DFT results

Ba2FeO5 (space group I4mm) (spins parallel) was studied in r2SCAN (remark: doubtful: the cells may be in different spin or electronic states, so their differences needn't come from the stated change), where its magnetic moment equals 0.3 μB per atom.
Within r2SCAN+D3(BJ), ZrTiSe₄ (space group No. 10) (ε_biax = -3% in the (001) plane) is found to have a longest Zr bond length in the first coordination shell of 2.672 Å and an out-of-plane strain ε⊥ for the (001) orientation of 1.013 %.
Within rSCAN, K₂VFCl₄ (space group No. 123) is found to have a DOS near EF (about ±0.2 eV) of 0.343 states/eV per atom, a degree of spin polarisation around EF of 100 % and a maximum atom-resolved spin moment of 1.822 μ_B.
Within r2SCAN, NbPt5Zn2 (space group I4/mmm) (-1% biaxial strain in the (001) plane) is found to have a V/N of 15 Å³ per atom.
Ni₄In (space group No. 74) was studied in PBEsol, where its calculated band gap equals 0.0 eV.
CoGe (space group No. 194) was studied in PBEsol, where its DOS near EF (about ±0.2 eV) equals 0.562 states/eV per atom.
Within r2SCAN0, RbTaP₂O₈ (space group No. 12) is found to have a calculated minimum direct band gap of 6.219 eV.
BaAg₂IrF₈ (space group No. 10) (ε_biax = +3% in the (100) plane) was studied in PBEsol, where its calculated band gap equals 0.0 eV.
Within r2SCAN, HfZrTi₂Ni₂Ru₂ (space group No. 115) is found to have an incompressibility of 182 GPa.
Within LDA, Cs2NaCrI6 (space group P-3m1) is found to have a magnetic moment of 0.3 μB per atom.
Within r2SCAN+D3(BJ), HfTaW₆S₁₂Se₄ (space group No. 44) is found to have a DOS near EF (about ±0.4 eV) of 0.163 states/eV per atom.
CeAg₂In (space group No. 131) was studied in r2SCAN, where its maximum atom-resolved spin moment equals 0.896 μ_B. Measurements on CeAg2In (L21 type (Heusler), Fm-3m) find an ordered moment of 0.97 μB (for Ce, 2.2 K, neutron diffraction).
Cd₂Hg₂STe₃ (space group No. 156) (ε_biax = -0.5% in the (0001) plane) was studied in SevenNet-0 (machine-learned potential), where its strain energy equals 0.272 meV per atom and its mean in-plane stress σ∥ (positive = tensile) equals -0.254 GPa.
Sc₃AlGaN₅ (space group No. 44) was studied in rMS-RPBEl, where its E_f equals -1.2 eV per atom.
MgAl2O4 (space group Cmcm) was studied in PBEsol, where its me* equals 0.36 m_0.
Within r2SCAN, SrMgS2O8 (space group R-3) is found to have a me* of 0.49 m_0.
C₅H₅NTe₃ (space group No. 2) was studied in HSE06+D3(BJ), where its calculated minimum direct band gap equals 0.931 eV and its reciprocal of the direction-averaged inverse hole effective mass equals 1.069 m_0.
Within rVV10, CoRu₂Sb (space group No. 225) (ε_biax = +1% in the (111) plane) is found to have a V/N of 15 Å³ per atom.
Within r2SCAN+D3(BJ), C₅H₅FBrN (space group No. 11) (P = 6 GPa) is found to have a reciprocal of the direction-averaged inverse hole effective mass of 1.706 m_0.
Within PBEsol, Mg₂MoS₅ (space group No. 63) (P = 15 GPa) is found to have a mass density of 4.030 g/cm³, an average nearest-neighbor distance ⟨dNN⟩ of 2.316 Å and a first-shell ⟨d⟩ at the S site of 2.406 Å.
Sr₃WO₆ (space group No. 12) (ε_biax = +2% in the (010) plane) was studied in HSE06, where its calculated band gap equals 4.4 eV.
CoNi5Cu4 (space group P4/mmm) was studied in SOGGA, where its E_f equals 0.0 eV per atom.
MoS₃ (space group No. 62) (ε_biax = +1.2% in the (001) plane) was studied in r2SCAN+rVV10, where its longest S bond length in the first coordination shell equals 2.541 Å and its out-of-plane strain ε⊥ for the (001) orientation equals -0.827 %.
Within PBEsol, Rh₈Al₅Ga₃ (space group No. 1) (P1 ordering, 58% unlike pairs) is found to have a calculated band gap of 0.0 eV.